## BaLa8Ir4 in P-1, neutral interstitial lanthanum, 26-atom cell, from the pure elements
PBEsol results
E_f: 0.9 eV